First-principles data

We ran rev-vdW-DF2 on interstitial Zr inside the layer in free-standing monolayer 1T-ZrSe2 (remark: depends on the cell's size; the same atoms are lower as another defect; not checked against measurements) and found that its binding energy of the free neutral atom to the sheet (positive if bound) is 5.80 eV.